Relaxed structures from a DFT study of Al on In's site at the In core of the 90° Shockley partial in InP (F-43m)

They can include metastable forms and reference structures, such as a clean host or a free molecule. Learned potentials proposed many of the starting structures, and made any amorphous part.

The defect in the dipole's cell (AlIn287P288, charge +2), relaxed in r2SCAN:
576
Lattice="20.4103 -20.5032 0.021 22.9027 20.5032 -0.0398 0 0 16.707" pbc="T T T"
In 23.623 -16.653 0.016
In 18.697 -13.239 0.01
P 11.412 -10.674 0.025
In 8.963 -6.357 0.018
In 30.702 -6.429 0.017
P 30.781 -3.864 0.003
P 37.694 -3.93 -0.003
P 8.882 -3.785 0.021
In 3.97 -2.979 0.013
In 1.123 0.431 0.008
In 8.313 0.435 0.048
P 36.878 2.934 -0.006
P 17.409 6.438 -0.01
P 24.591 6.425 -0.011
P 31.877 6.357 0.038
In 34.302 7.243 -0.005
In 19.816 7.277 -0.015
In 27.016 7.271 -0.003
P 19.828 9.825 -0.003
P 27.053 9.833 -0.007
In 15.04 10.628 0.024
In 22.228 10.692 -0.014
In 29.474 10.691 0.009
P 22.181 13.249 -0.017
P 29.452 13.26 -0.011
In 17.391 14.026 -0.008
In 24.587 14.104 -0.02
P 24.462 16.662 -0.035
In 19.64 17.493 -0.031
P 3.558 -0.439 0.079
In 31.862 3.778 0.111
P 15.005 13.173 0.082
In 33.185 -3.086 0.285
P 33.934 -0.616 0.901
P 36.007 -0.629 1.743
In 12.66 -6.34 2.041
P 12.725 -3.75 1.959
In 15.226 -2.975 2.034
P 30.048 -0.499 2
P 22.934 -0.43 2.048
In 25.381 0.449 1.982
In 40.855 0.449 2.04
In 11.5 0.654 1.969
P 18.436 2.991 2.047
In 6.773 3.908 2.037
In 9.052 7.304 2.035
P 22.854 20.059 2.049
P 17.629 -17.507 2.091
In 20.039 -16.646 2.098
P 19.911 -14.092 2.096
P 27.082 -14.054 2.069
In 15.026 -13.273 2.101
In 22.315 -13.239 2.094
P 15.032 -10.691 2.096
P 22.283 -10.682 2.088
P 29.447 -10.665 2.074
In 31.863 -9.905 2.073
In 10.206 -9.779 2.118
In 17.459 -9.831 2.096
In 24.68 -9.817 2.088
P 31.848 -7.367 2.083
P 17.514 -7.259 2.098
P 24.718 -7.263 2.081
P 10.219 -7.188 2.108
In 19.943 -6.412 2.087
In 27.117 -6.417 2.08
P 27.224 -3.86 2.068
P 5.234 -3.81 2.112
P 20.094 -3.848 2.086
In 36.516 -3.141 2.1
In 22.523 -2.972 2.07
In 29.623 -3.039 2.088
In 7.651 -2.911 2.142
P 15.725 -0.417 2.054
In 4.819 0.439 2.132
In 18.202 0.441 2.066
P 4.415 2.982 2.073
P 25.693 2.995 2.055
P 11.367 3.147 2.06
In 35.543 3.716 2.081
In 28.154 3.824 2.068
In 13.779 3.938 2.073
In 20.862 3.857 2.057
P 35.504 6.314 2.07
P 20.985 6.41 2.076
P 28.234 6.391 2.078
P 13.825 6.463 2.072
In 30.669 7.233 2.131
In 16.233 7.266 2.09
In 23.394 7.282 2.076
P 16.238 9.806 2.109
P 23.429 9.84 2.077
P 30.697 9.816 2.097
In 18.632 10.664 2.088
In 25.843 10.7 2.079
P 18.584 13.214 2.09
P 25.814 13.263 2.072
In 20.971 14.088 2.074
In 28.23 14.129 2.079
P 20.842 16.643 2.057
In 23.229 17.512 2.051
In 34.226 -6.537 2.216
P 7.302 -0.36 2.246
P 33.03 2.883 2.249
P 34.167 -4.001 2.405
In 32.351 0.415 2.648
P 12.34 -0.49 4.035
In 28.826 0.426 4.032
In 37.09 0.427 3.992
In 11.595 -2.98 4.126
P 26.437 -0.438 4.119
P 39.573 -0.436 4.059
In 21.749 0.443 4.141
P 14.918 3.014 4.139
P 22.047 2.991 4.142
P 36.852 2.969 4.149
In 39.292 3.837 4.133
In 24.479 3.857 4.14
P 10.244 6.53 4.137
P 24.445 16.653 4.144
In 19.642 17.529 4.133
P 21.238 -17.517 4.182
In 23.635 -16.656 4.185
P 16.275 -14.106 4.183
P 23.507 -14.104 4.181
In 18.694 -13.248 4.183
In 25.896 -13.244 4.178
P 11.415 -10.685 4.197
P 18.673 -10.685 4.179
P 25.853 -10.695 4.173
In 28.246 -9.861 4.168
In 13.83 -9.782 4.177
In 21.087 -9.833 4.176
P 21.137 -7.272 4.17
P 28.248 -7.323 4.169
P 13.857 -7.192 4.161
In 30.663 -6.594 4.178
In 16.301 -6.363 4.172
In 23.543 -6.404 4.167
In 9.016 -6.267 4.204
P 30.643 -4.071 4.159
P 37.707 -3.9 4.202
P 16.411 -3.782 4.167
P 23.683 -3.847 4.158
P 9.038 -3.653 4.213
In 3.943 -2.986 4.19
In 18.889 -2.974 4.16
In 26.089 -2.985 4.153
P 3.565 -0.44 4.173
P 19.29 -0.429 4.184
In 1.15 0.436 4.151
In 14.703 0.477 4.222
P 29.347 2.946 4.179
P 7.862 3.114 4.167
In 17.322 3.86 4.165
In 10.217 4.011 4.201
P 31.872 6.348 4.243
P 17.403 6.407 4.176
P 24.6 6.418 4.156
In 34.305 7.228 4.165
In 12.65 7.303 4.168
In 19.804 7.264 4.167
In 27.024 7.277 4.161
P 12.643 9.835 4.167
P 19.826 9.815 4.172
P 27.07 9.846 4.163
In 15.051 10.624 4.206
In 22.224 10.685 4.167
In 29.493 10.722 4.177
P 22.177 13.241 4.162
P 29.498 13.305 4.164
In 17.396 14.049 4.184
In 24.579 14.098 4.158
In 31.845 3.768 4.331
P 15.028 13.159 4.259
In 8.357 0.603 4.413
In 32.928 -3.124 4.484
P 32.252 -0.635 5.124
In 10.818 0.605 5.759
P 30.171 -0.634 5.942
P 36.128 -0.5 6.138
In 40.83 0.434 6.149
P 17.52 -7.243 6.248
P 20.094 -3.843 6.239
In 29.585 -3.129 6.233
In 22.521 -2.973 6.243
P 22.92 -0.43 6.227
In 25.338 0.463 6.226
P 25.665 3.007 6.241
P 11.427 3.054 6.205
In 20.885 3.851 6.242
In 28.113 3.853 6.237
P 13.832 6.439 6.24
In 9.048 7.309 6.243
In 23.4 7.274 6.246
P 25.8 13.244 6.245
In 20.976 14.101 6.247
In 28.213 14.102 6.247
P 20.84 16.659 6.226
In 23.228 17.527 6.23
P 22.868 20.078 6.198
P 17.607 -17.517 6.264
In 20.026 -16.661 6.27
P 19.903 -14.104 6.272
P 27.076 -14.056 6.284
In 22.309 -13.251 6.272
In 15.069 -13.228 6.272
P 15.05 -10.659 6.262
P 22.277 -10.692 6.266
P 29.445 -10.657 6.265
In 31.853 -9.869 6.284
In 10.21 -9.782 6.285
In 17.473 -9.81 6.262
In 24.674 -9.828 6.259
P 24.707 -7.275 6.257
P 31.846 -7.332 6.293
P 10.224 -7.191 6.287
In 19.948 -6.403 6.252
In 27.108 -6.445 6.259
In 12.664 -6.327 6.277
P 27.189 -3.892 6.253
P 5.198 -3.846 6.272
P 12.735 -3.735 6.295
In 36.51 -3.046 6.274
In 7.602 -2.928 6.287
In 15.235 -2.921 6.292
P 6.998 -0.432 6.333
In 4.624 0.429 6.308
In 18.115 0.441 6.296
P 4.374 2.984 6.27
P 18.474 2.983 6.25
In 35.637 3.84 6.279
In 6.735 3.901 6.283
In 13.807 3.897 6.261
P 20.994 6.407 6.251
P 28.221 6.412 6.258
P 35.554 6.401 6.256
In 16.231 7.266 6.27
In 30.655 7.259 6.306
P 16.242 9.808 6.293
P 23.43 9.832 6.252
P 30.693 9.833 6.272
In 18.637 10.66 6.262
In 25.842 10.684 6.252
P 18.596 13.208 6.263
In 34.238 -6.523 6.363
P 15.654 -0.377 6.398
P 33.215 2.938 6.43
P 34.192 -3.981 6.481
In 33.845 0.463 6.82
P 10.542 -0.452 8.085
P 26.631 -0.427 8.239
In 29.124 0.436 8.18
In 37.368 0.403 8.171
In 28.27 -9.802 8.35
P 21.134 -7.262 8.344
P 13.892 -7.235 8.339
In 16.328 -6.393 8.347
In 23.544 -6.396 8.344
P 16.474 -3.832 8.339
P 23.689 -3.834 8.332
In 18.924 -2.986 8.337
In 26.098 -2.955 8.332
In 11.26 -2.923 8.281
P 19.361 -0.451 8.319
P 39.758 -0.45 8.285
In 21.766 0.449 8.311
P 36.88 2.935 8.347
P 7.928 2.988 8.339
P 22.053 2.996 8.339
P 29.38 2.977 8.303
In 10.279 3.914 8.304
In 17.373 3.917 8.344
In 24.476 3.871 8.334
In 39.296 3.85 8.327
P 24.591 6.424 8.341
P 10.249 6.455 8.309
In 34.302 7.243 8.348
In 12.647 7.269 8.328
In 19.834 7.295 8.342
P 12.647 9.804 8.338
P 27.048 9.827 8.347
In 22.238 10.701 8.341
P 29.435 13.243 8.343
P 22.184 13.257 8.337
In 17.394 14.034 8.347
In 24.588 14.108 8.334
P 24.457 16.664 8.319
In 19.644 17.498 8.323
P 21.221 -17.52 8.366
In 23.613 -16.653 8.377
P 16.279 -14.093 8.365
P 23.507 -14.095 8.364
In 18.698 -13.239 8.361
In 25.885 -13.193 8.357
P 11.413 -10.674 8.379
P 18.672 -10.675 8.353
P 25.87 -10.646 8.352
In 13.838 -9.81 8.358
In 21.087 -9.824 8.352
P 28.301 -7.252 8.352
In 8.943 -6.379 8.376
In 30.705 -6.431 8.374
P 30.783 -3.865 8.358
P 37.698 -3.924 8.351
P 8.846 -3.82 8.381
In 3.962 -2.978 8.37
P 3.55 -0.437 8.438
In 1.119 0.43 8.366
In 8.159 0.416 8.425
P 14.996 3.118 8.357
P 31.877 6.357 8.391
P 17.441 6.454 8.351
In 27.015 7.266 8.35
P 19.841 9.841 8.352
In 15.042 10.64 8.381
In 29.467 10.679 8.363
P 15.007 13.184 8.437
In 14.528 0.608 8.524
In 31.86 3.777 8.463
In 33.186 -3.085 8.639
P 33.935 -0.615 9.255
In 12.051 0.604 9.824
P 36.008 -0.628 10.096
P 12.75 -3.717 10.295
In 25.395 0.451 10.328
P 17.628 -17.507 10.448
P 19.91 -14.092 10.45
P 27.08 -14.055 10.429
P 22.281 -10.68 10.441
P 29.445 -10.665 10.431
In 31.86 -9.9 10.447
In 17.46 -9.832 10.444
In 24.678 -9.814 10.441
P 31.847 -7.363 10.446
P 17.517 -7.263 10.44
P 24.716 -7.259 10.433
In 19.944 -6.412 10.435
In 27.115 -6.412 10.434
In 12.668 -6.304 10.391
P 27.221 -3.854 10.42
P 20.099 -3.849 10.43
In 22.525 -2.969 10.419
In 29.621 -3.037 10.44
In 15.269 -2.913 10.405
P 30.044 -0.496 10.351
P 15.904 -0.417 10.435
P 22.956 -0.429 10.382
In 18.28 0.439 10.428
In 40.861 0.449 10.401
P 4.4 2.98 10.439
P 11.427 3.045 10.38
P 18.478 2.993 10.442
P 25.699 2.998 10.407
In 35.543 3.716 10.433
In 28.158 3.826 10.42
In 6.757 3.905 10.403
In 20.881 3.864 10.434
In 13.779 3.965 10.425
P 35.504 6.314 10.424
P 21 6.417 10.431
P 28.237 6.393 10.432
P 13.841 6.49 10.43
In 9.053 7.303 10.384
In 16.246 7.282 10.435
In 23.403 7.287 10.432
P 23.433 9.844 10.433
In 18.638 10.674 10.441
In 25.845 10.7 10.434
P 18.588 13.222 10.444
P 25.811 13.262 10.427
In 20.974 14.093 10.429
In 28.226 14.125 10.434
P 20.843 16.648 10.413
In 23.23 17.515 10.409
P 22.862 20.063 10.416
In 20.037 -16.647 10.457
In 15.026 -13.273 10.454
In 22.314 -13.238 10.45
P 15.033 -10.692 10.45
In 10.211 -9.773 10.471
P 10.23 -7.183 10.458
P 5.225 -3.815 10.467
In 36.517 -3.14 10.455
In 7.644 -2.919 10.507
In 4.789 0.436 10.511
In 30.672 7.236 10.485
P 16.246 9.821 10.462
P 30.702 9.819 10.451
In 34.225 -6.534 10.573
P 33.029 2.883 10.601
P 7.25 -0.377 10.652
P 34.167 -3.998 10.761
In 32.349 0.415 10.999
P 12.337 -0.415 12.215
In 37.089 0.427 12.346
In 11.635 -2.886 12.449
P 39.572 -0.437 12.414
In 28.826 0.429 12.385
P 21.237 -17.518 12.544
In 23.632 -16.656 12.549
P 16.274 -14.106 12.537
P 23.505 -14.104 12.539
In 18.693 -13.248 12.536
In 25.893 -13.24 12.531
P 18.672 -10.686 12.53
P 25.849 -10.691 12.528
In 28.243 -9.859 12.521
In 13.829 -9.777 12.528
In 21.086 -9.831 12.529
P 21.136 -7.271 12.522
P 28.245 -7.32 12.523
P 13.858 -7.187 12.509
In 30.659 -6.59 12.537
In 16.31 -6.384 12.521
In 23.541 -6.4 12.52
In 9.029 -6.252 12.548
P 30.639 -4.067 12.514
P 16.436 -3.815 12.515
P 23.682 -3.843 12.51
In 3.945 -2.988 12.546
In 18.907 -2.986 12.515
In 26.088 -2.979 12.507
P 19.406 -0.456 12.521
P 26.437 -0.433 12.475
In 1.156 0.436 12.526
In 21.828 0.443 12.502
In 14.709 0.475 12.478
P 29.349 2.949 12.532
P 22.075 2.994 12.51
P 36.85 2.969 12.504
P 7.903 3.121 12.515
In 39.29 3.837 12.488
In 17.276 3.855 12.514
In 24.499 3.865 12.5
In 10.283 3.981 12.467
P 17.406 6.403 12.52
P 24.609 6.425 12.514
P 10.251 6.51 12.475
In 34.305 7.23 12.519
In 12.659 7.277 12.529
In 19.805 7.262 12.516
In 27.032 7.283 12.517
P 12.646 9.814 12.533
P 19.825 9.813 12.525
P 27.076 9.852 12.518
In 22.223 10.685 12.521
In 29.499 10.729 12.529
P 22.176 13.24 12.517
P 29.508 13.313 12.515
In 17.395 14.046 12.54
In 24.579 14.098 12.513
P 24.446 16.653 12.501
In 19.641 17.527 12.489
P 11.416 -10.684 12.551
P 37.706 -3.902 12.557
P 9.072 -3.64 12.556
P 3.574 -0.441 12.569
P 14.853 3.05 12.583
P 31.874 6.35 12.597
In 15.048 10.621 12.558
P 15.026 13.156 12.615
In 31.846 3.77 12.684
In 32.925 -3.123 12.839
In 8.364 0.611 12.776
P 32.249 -0.634 13.478
In 10.904 0.705 13.973
P 30.169 -0.631 14.297
P 36.124 -0.502 14.49
In 40.825 0.434 14.505
P 11.553 3.135 14.521
Al 13.772 3.912 14.506
P 17.605 -17.517 14.619
In 20.023 -16.66 14.627
P 19.9 -14.102 14.627
P 27.08 -14.055 14.634
In 15.068 -13.228 14.625
In 22.306 -13.248 14.626
P 15.049 -10.659 14.613
P 22.273 -10.69 14.621
P 29.446 -10.664 14.613
In 31.854 -9.874 14.638
In 10.212 -9.777 14.638
In 17.474 -9.819 14.617
In 24.67 -9.825 14.613
P 17.524 -7.254 14.605
P 24.703 -7.272 14.611
P 31.845 -7.337 14.648
P 10.228 -7.185 14.635
In 19.95 -6.411 14.61
In 27.105 -6.443 14.613
In 12.663 -6.317 14.619
P 20.103 -3.851 14.6
P 27.186 -3.89 14.607
P 5.214 -3.841 14.624
P 12.731 -3.721 14.63
In 29.582 -3.125 14.587
In 15.242 -3 14.632
In 22.53 -2.975 14.602
In 36.507 -3.049 14.628
In 7.627 -2.943 14.62
P 15.771 -0.459 14.591
P 22.942 -0.435 14.61
In 18.237 0.433 14.584
In 25.354 0.464 14.595
P 4.4 2.985 14.623
P 18.467 2.983 14.592
P 25.677 3.008 14.601
In 35.636 3.84 14.633
In 6.761 3.905 14.619
In 20.885 3.853 14.594
In 28.122 3.857 14.594
P 13.831 6.292 14.578
P 20.992 6.408 14.604
P 28.226 6.416 14.614
P 35.553 6.401 14.609
In 16.204 7.231 14.601
In 9.055 7.301 14.574
In 23.4 7.275 14.6
P 16.226 9.776 14.643
P 23.43 9.833 14.606
P 30.696 9.839 14.626
In 18.622 10.64 14.612
In 25.844 10.687 14.605
P 18.589 13.191 14.617
P 25.807 13.247 14.599
In 20.968 14.091 14.601
In 28.221 14.105 14.598
P 20.837 16.651 14.58
In 23.225 17.522 14.585
P 22.859 20.073 14.558
In 34.236 -6.526 14.717
P 7.074 -0.438 14.727
In 4.678 0.433 14.687
In 30.659 7.263 14.661
P 34.19 -3.984 14.835
P 33.215 2.938 14.784
In 33.843 0.463 15.174
P 10.861 -0.342 16.469
In 29.127 0.436 16.54
In 37.362 0.402 16.523
P 14.833 3.201 16.549
In 11.303 -2.898 16.647
P 39.75 -0.454 16.637
P 26.635 -0.43 16.608
In 15.036 0.724 16.642
In 10.305 3.943 16.585
In 12.663 7.228 16.649
P 21.229 -17.519 16.716
P 16.277 -14.093 16.718
P 23.51 -14.096 16.715
In 25.887 -13.192 16.705
P 18.67 -10.676 16.712
P 25.869 -10.646 16.703
In 13.838 -9.812 16.709
In 21.085 -9.825 16.709
In 28.27 -9.807 16.698
P 21.134 -7.263 16.704
P 28.3 -7.256 16.703
P 13.887 -7.236 16.685
In 16.329 -6.415 16.703
In 23.544 -6.399 16.702
P 16.478 -3.848 16.697
P 23.691 -3.837 16.693
In 18.931 -2.998 16.693
In 26.1 -2.957 16.69
P 19.338 -0.455 16.691
In 21.759 0.443 16.68
P 7.972 2.994 16.675
P 22.053 2.991 16.687
P 29.383 2.977 16.661
In 17.319 3.907 16.658
In 24.479 3.871 16.687
In 39.293 3.851 16.681
P 10.25 6.471 16.659
P 12.655 9.768 16.678
